Formula & Functional & Remark & Nearest P neighbor distance at the minimum-energy binding site [Å] & Adsorption height at the most stable site, measured from the clean surface's topmost atom [Å] & Bader charge at the preferred adsorption site [e] & Absolute value of the Hirshfeld-projected spin moment on the adatom, most stable site [Bohr magnetons] \\
\hline
Ti adatom on bare InP(110) & r2SCAN+rVV10 & the adatom is metastable, as it's lower once it enters or rearranges the surface; it lies within the top layers, so is no ordinary adatom & 2.34 & -0.41 & 1.39 & 0.00 \\